Calculated properties

Nb2VWC3 [R3m]; r2SCAN+D3(BJ)-ATM+SOC; density of states within about 0.4 eV of the Fermi energy: 0.389 states/eV per atom
Cu4Sn3Bi [Pmm2]; SevenNet-l3i5 (machine-learned potential); K0: 74 GPa
LiSc2NbN4 [Fmm2], neutral lithium vacancy defect (Vac_Li), supercell of 32 atoms; PBEsol (remark: doubtful); M_tot per cell: 0.424 μB; maximum local spin moment: 0.080 μB
SiGe2 [C2221]; PBEsol; volume: 19.6 A^3/atom
VFe2C [Pna21]; PBEsol; total magnetic moment per atom: 0.28 μB/atom
BaPt2As2 [I4/mmm], substitutional silicon on the arsenic site (Si_As), 1 out of 10; PBEsol; substitution energy E_sub: -0.19 eV
LaAg2Zn [R-3m], (11-20) surface, 9.1 Å film; optPBE-vdW; density of states within about 0.2 eV of the Fermi energy: 0.806 states/eV per atom
CaPt2Ga2 [P4/nmm], neutral calcium vacancy defect (Vac_Ca), 30-atom host supercell, chemical potentials taken from the elemental phases; r2SCAN+SOC (remark: doubtful: it includes the strain energy of another functional's geometry); formation energy: 3.45 eV
Pb3S2I2 [C2/m]; PET-OMat-S (machine-learned potential); volume: 36.6 A^3/atom
HfNiGe [Pnma], (100) surface, 12.9 Å film; PET-OMat-S (machine-learned potential); surface energy γ: 2.10 J/m²
Sr2Pd4P3Sb [P-4m2]; PBEsol; density of states within about 0.4 eV of the Fermi energy: 0.479 states/eV per atom
Pb4Sn2S2TeSe3 [Amm2]; LAK (remark: doubtful: it includes the strain energy of another functional's geometry); formation energy from the elements: -0.52 eV per atom